{"compound": "α-cristobalite SiO2(101) slab with single (Q3) silanols at a coverage of 4.9 nm⁻²", "system": "Cl atom (in C2H5Cl3W; bonded to W; accepting an H bond from O; one of 3 alike) of the adsorbed product of the step O-WCl4* + BEt3 → O-WEtCl3* + BEt2Cl (earlier: WCl5 binds at O-H and loses Cl as HCl), adsorbed at an areal density of 0.61/nm²", "method": "HSE06 ΔSCF on r2SCAN+rVV10 geometries", "remark": "its lab check passed, but had no case like this; the product may have lower forms", "BE(Cl 2p3/2) relative to E_vac of the surface prior to adsorption (single-line experimental calibration) [eV]": 204.82}